{"compound": "ordered In0.5Al0.5N", "space_group": "P3m1", "system": "+1.5% biaxial (0001) strain at constant perpendicular cell length", "method": "r²SCAN+D3(BJ)", "remark": "without LO-TO splitting", "top optical phonon [cm⁻¹]": 708}
{"compound": "ordered Cd3P0.5As1.5", "space_group": "R-3m", "method": "PET-OMAD-S (machine-learned potential)", "remark": "without LO-TO splitting", "top optical phonon [cm⁻¹]": 231}
{"compound": "ordered ZrGa1.5Al1.5", "space_group": "I-4m2", "method": "PET-OMAD-S (machine-learned potential)", "remark": "without LO-TO splitting", "top optical phonon [cm⁻¹]": 322}
{"compound": "SnGeSi6", "space_group": "P-42m", "method": "GFN1-xTB (tight binding)", "remark": "without LO-TO splitting", "top optical phonon [cm⁻¹]": 444}